First-principles data

r²SCAN predicts that Sr2Au6Sn (Fm-3m) has a bulk modulus K of 73 GPa.